We ran DFT-r2SCAN on Sc4BiSb2Se (space group P2/m, No. 10) and found that its average partial charge on scandium by Bader partitioning is 1.58 e, its average partial charge on bismuth by Bader partitioning is -1.55 e, its average partial charge on antimony by Bader partitioning is -1.66 e and its average partial charge on selenium by Bader partitioning is -1.48 e.

When Ba3Ag9Ga2 (space group Immm, No. 71) is calculated with DFT-r2SCAN, the average partial charge on barium by Bader partitioning is 1.25 e, the average partial charge on silver by Bader partitioning is -0.41 e and the average partial charge on gallium by Bader partitioning is -0.02 e.

When Mg3Ga2S6 (space group R3) is calculated with DFT-r2SCAN, the average partial charge on magnesium by Bader partitioning is 1.68 e, the average partial charge on gallium by Bader partitioning is 1.35 e and the average partial charge on sulfur by Bader partitioning is -1.29 e.

We ran DFT-r2SCAN on SrEu2Al2Ge4 (space group C2/m) and found that its average partial charge on strontium by Bader partitioning is 1.37 e, its average partial charge on europium by Bader partitioning is 1.23 e, its average partial charge on aluminum by Bader partitioning is 1.49 e and its average partial charge on germanium by Bader partitioning is -1.70 e.

We ran DFT-r2SCAN on Y4RhAl3 (space group Pmm2, No. 25) and found that its average partial charge on yttrium by Bader partitioning is 1.47 e, its average partial charge on rhodium by Bader partitioning is -2.59 e and its average partial charge on aluminum by Bader partitioning is -1.10 e.

We ran DFT-r2SCAN on ScMgPdPt (space group F-43m, No. 216) and found that its average partial charge on scandium by Bader partitioning is 1.66 e, its average partial charge on magnesium by Bader partitioning is 1.59 e, its average partial charge on palladium by Bader partitioning is -1.23 e and its average partial charge on platinum by Bader partitioning is -2.02 e.

We ran DFT-r2SCAN on CeGe2O6 (space group C2/c) and found that its average partial charge on cerium by Bader partitioning is 2.47 e, its average partial charge on germanium by Bader partitioning is 2.52 e and its average partial charge on oxygen by Bader partitioning is -1.25 e.

When GdAlCO (space group R-3m, No. 166) is calculated with DFT-r2SCAN, the average partial charge on gadolinium by Bader partitioning is 1.92 e, the average partial charge on aluminum by Bader partitioning is 2.33 e, the average partial charge on carbon by Bader partitioning is -2.70 e and the average partial charge on oxygen by Bader partitioning is -1.55 e.

We ran DFT-r2SCAN on Nb2BC (space group Cmcm, No. 63) and found that its average partial charge on niobium by Bader partitioning is 1.47 e, its average partial charge on boron by Bader partitioning is -1.05 e and its average partial charge on carbon by Bader partitioning is -1.89 e.

We ran DFT-r2SCAN on Hf2InB (space group P63/mmc, No. 194) and found that its average partial charge on hafnium by Bader partitioning is 1.56 e, its average partial charge on indium by Bader partitioning is -0.90 e and its average partial charge on boron by Bader partitioning is -2.23 e.

We ran DFT-r2SCAN on ScPd7Au4 (space group P-1, No. 2) and found that its average partial charge on scandium by Bader partitioning is 1.69 e, its average partial charge on palladium by Bader partitioning is -0.14 e and its average partial charge on gold by Bader partitioning is -0.18 e.

When Na5NdW4O16 (space group I41/a, No. 88) is calculated with DFT-r2SCAN, the average partial charge on sodium by Bader partitioning is 0.90 e, the average partial charge on neodymium by Bader partitioning is 2.33 e, the average partial charge on tungsten by Bader partitioning is 2.96 e and the average partial charge on oxygen by Bader partitioning is -1.17 e.

We ran DFT-r2SCAN on Hf2Ti3Zn3 (space group Pmmm) and found that its average partial charge on hafnium by Bader partitioning is 0.64 e, its average partial charge on titanium by Bader partitioning is 0.67 e and its average partial charge on zinc by Bader partitioning is -1.10 e.

When CrAsS (space group P213) is calculated with DFT-r2SCAN, the average partial charge on chromium by Bader partitioning is 1.18 e, the average partial charge on arsenic by Bader partitioning is -0.30 e and the average partial charge on sulfur by Bader partitioning is -0.88 e.

When La3PtAu2 (space group Immm, No. 71) is calculated with DFT-r2SCAN, the average partial charge on lanthanum by Bader partitioning is 1.56 e, the average partial charge on platinum by Bader partitioning is -1.77 e and the average partial charge on gold by Bader partitioning is -1.45 e.

When HfNb3C4 (space group Pm-3m, No. 221) is calculated with DFT-r2SCAN, the average partial charge on hafnium by Bader partitioning is 2.03 e, the average partial charge on niobium by Bader partitioning is 1.85 e and the average partial charge on carbon by Bader partitioning is -1.90 e.

We ran DFT-r2SCAN on ZrAu3 (space group Pmmn, No. 59) and found that its average partial charge on zirconium by Bader partitioning is 1.89 e and its average partial charge on gold by Bader partitioning is -0.63 e.

When ZnNiO(AsO4) (space group Pnma, No. 62) is calculated with r2SCAN+U, the average partial charge on zinc by Bader partitioning is 1.38 e, the average partial charge on nickel by Bader partitioning is 1.52 e, the average partial charge on arsenic by Bader partitioning is 2.85 e and the average partial charge on oxygen by Bader partitioning is -1.15 e.

When ThB2O5 (space group C2/c, No. 15) is calculated with DFT-r2SCAN, the average partial charge on thorium by Bader partitioning is 2.92 e, the average partial charge on boron by Bader partitioning is 2.43 e and the average partial charge on oxygen by Bader partitioning is -1.56 e.

We ran r2SCAN+U on BaCoTeO6 (space group C2) and found that its average partial charge on barium by Bader partitioning is 1.71 e, its average partial charge on cobalt by Bader partitioning is 1.69 e, its average partial charge on tellurium by Bader partitioning is 3.39 e and its average partial charge on oxygen by Bader partitioning is -1.13 e.

When Ni2ZrSb (space group P63/mmc, No. 194) is calculated with DFT-r2SCAN, the average partial charge on nickel by Bader partitioning is -0.65 e, the average partial charge on zirconium by Bader partitioning is 1.63 e and the average partial charge on antimony by Bader partitioning is -0.33 e.

When Sr6La4Zn3Ru2O20 (space group P1) is calculated with DFT-r2SCAN, the average partial charge on strontium by Bader partitioning is 1.60 e, the average partial charge on lanthanum by Bader partitioning is 2.10 e, the average partial charge on zinc by Bader partitioning is 1.36 e, the average partial charge on ruthenium by Bader partitioning is 2.06 e and the average partial charge on oxygen by Bader partitioning is -1.31 e.

We ran r2SCAN+rVV10 on Ca4AuBi2 (space group R-3m) and found that its average partial charge on calcium by Bader partitioning is 1.35 e, its average partial charge on gold by Bader partitioning is -1.43 e and its average partial charge on bismuth by Bader partitioning is -1.98 e.

We ran DFT-r2SCAN on SrPtSn2Ge (space group I4mm, No. 107) and found that its average partial charge on strontium by Bader partitioning is 1.43 e, its average partial charge on platinum by Bader partitioning is -1.38 e, its average partial charge on tin by Bader partitioning is 0.19 e and its average partial charge on germanium by Bader partitioning is -0.44 e.

We ran DFT-r2SCAN on La3Ag9Zn2 (space group Immm, No. 71) and found that its average partial charge on lanthanum by Bader partitioning is 1.53 e, its average partial charge on silver by Bader partitioning is -0.51 e and its average partial charge on zinc by Bader partitioning is 0.00 e.

When CuCdGaS3 (space group Cm) is calculated with DFT-r2SCAN, the average partial charge on copper by Bader partitioning is 0.53 e, the average partial charge on cadmium by Bader partitioning is 0.92 e, the average partial charge on gallium by Bader partitioning is 1.29 e and the average partial charge on sulfur by Bader partitioning is -0.92 e.

We ran DFT-r2SCAN on erbium sesquisulfide (space group Pnma, No. 62) and found that its average partial charge on erbium by Bader partitioning is 1.96 e and its average partial charge on sulfur by Bader partitioning is -1.31 e.

When ScZrS2 (space group R3m, No. 160) is calculated with DFT-r2SCAN, the average partial charge on scandium by Bader partitioning is 1.59 e, the average partial charge on zirconium by Bader partitioning is 1.47 e and the average partial charge on sulfur by Bader partitioning is -1.53 e.

When monoclinic cesium trichlorostannate (space group P21/c, No. 14) is calculated with r2SCAN+rVV10, the average partial charge on cesium by Bader partitioning is 0.88 e, the average partial charge on tin by Bader partitioning is 1.27 e and the average partial charge on chlorine by Bader partitioning is -0.72 e.

We ran r2SCAN+rVV10 on AgTeBr4 (space group Cccm, No. 66) and found that its average partial charge on silver by Bader partitioning is 0.52 e, its average partial charge on tellurium by Bader partitioning is 1.03 e and its average partial charge on bromine by Bader partitioning is -0.39 e.

We ran r2SCAN+rVV10 on K2LiLuBi2 (space group Ibam, No. 72) and found that its average partial charge on potassium by Bader partitioning is 0.75 e, its average partial charge on lithium by Bader partitioning is 0.87 e, its average partial charge on lutetium by Bader partitioning is 1.50 e and its average partial charge on bismuth by Bader partitioning is -1.94 e.

We ran DFT-r2SCAN on Zr3Al5 (space group Pmmm, No. 47) and found that its average partial charge on zirconium by Bader partitioning is 0.81 e and its average partial charge on aluminum by Bader partitioning is -0.48 e.